Computed values

In8PCAs6 (Amm2), far pair by PET-MAD-S 1.6 (machine-learned potential) -> interaction energy of the pair (negative for attraction) 0.171 eV